DFT results

hafnium zirconium titanium selenide (HfZrTiSe6) (space group P312, trigonal), pressure: 1.5 GPa by rVV10 -> lowest zone-center optical phonon frequency (negative if imaginary) 60.37 1/cm
CrRh4 intermetallic (space group I4/m, tetragonal), +0.5% uniaxial strain parallel to [100] by PBEsol -> lowest zone-center optical phonon frequency (negative if imaginary) 163.2 1/cm
Sc3AsS2Se4 (space group Cm, monoclinic) by r2SCAN+D3(BJ) -> lowest zone-center optical phonon frequency (negative if imaginary) 64.29 1/cm
Ti2VAlC2 (space group P3m1) by PBEsol -> lowest zone-center optical phonon frequency (negative if imaginary) 80.65 1/cm
Pt3Ni2Cu intermetallic (space group P4/mmm, tetragonal) by PET-OMat-S (machine-learned potential) -> lowest zone-center optical phonon frequency (negative if imaginary) 61.05 1/cm
ordered Cs0.5K0.5TlPb (space group P4mm, tetragonal) by r2SCAN -> lowest zone-center optical phonon frequency (negative if imaginary) 32.23 1/cm
magnesium tin oxide (MgSnO3) (space group P21/m, monoclinic), -1.6% uniaxial strain parallel to [010] by r2SCAN -> lowest zone-center optical phonon frequency (negative if imaginary) 93.83 1/cm
strontium magnesium cadmium nitride (SrMgCdN2) (space group I4mm, tetragonal) by MACE-MPA-0 (machine-learned potential) -> lowest zone-center optical phonon frequency (negative if imaginary) -224.9 1/cm
Nb3CrC4 (space group Pm-3m), -2% biaxial strain in the (001) plane by r2SCAN -> lowest zone-center optical phonon frequency (negative if imaginary) 184.2 1/cm
Rb2H2S (space group I4/mmm, tetragonal) by PBEsol -> lowest zone-center optical phonon frequency (negative if imaginary) -129.9 1/cm, mean electronic dielectric constant ε∞ 3.497, static refractive index n(0) averaged over directions 1.870, birefringence (ne − no) 0.126
ordered Ba0.5Sr0.5Te (space group R3m, rhombohedral) by MACE-MPA-0 (machine-learned potential) -> lowest zone-center optical phonon frequency (negative if imaginary) 70.72 1/cm
In2B2O4SeS (space group Cm, monoclinic) by SevenNet-0 (machine-learned potential) -> lowest zone-center optical phonon frequency (negative if imaginary) 46.62 1/cm